DFT results

Cu6Zn8Si (space group R-3) by r2SCAN meta-GGA -> product of resistivity and electron mean free path along the least favourable axis 16.5 ×10⁻¹⁶ Ω m²
PdNi15Ti4 (space group P4/mmm, No. 123) by r2SCAN meta-GGA -> product of resistivity and electron mean free path along the least favourable axis 63.5 ×10⁻¹⁶ Ω m², spin polarization of the current 17 %
In2Pd3Se2 (space group R-3m, No. 166) by r2SCAN meta-GGA -> product of resistivity and electron mean free path along the least favourable axis 26.7 ×10⁻¹⁶ Ω m²
HoVB4 (space group Pbam) by r2SCAN meta-GGA -> product of resistivity and electron mean free path along the least favourable axis 71.8 ×10⁻¹⁶ Ω m²
CoTi2 (space group Cmcm, No. 63) by r2SCAN meta-GGA -> product of resistivity and electron mean free path along the least favourable axis 25.5 ×10⁻¹⁶ Ω m², spin polarization of the current 0.0 %
Zn3Rh3Mn (space group R-3m, No. 166) by r2SCAN meta-GGA -> product of resistivity and electron mean free path along the least favourable axis 18.5 ×10⁻¹⁶ Ω m², spin polarization of the current 23 %
PtIrB (space group Fdd2, No. 43) by r2SCAN meta-GGA -> product of resistivity and electron mean free path along the least favourable axis 26.1 ×10⁻¹⁶ Ω m²
WMo2 (space group P-3m1) by r2SCAN meta-GGA -> product of resistivity and electron mean free path along the least favourable axis 7.55 ×10⁻¹⁶ Ω m²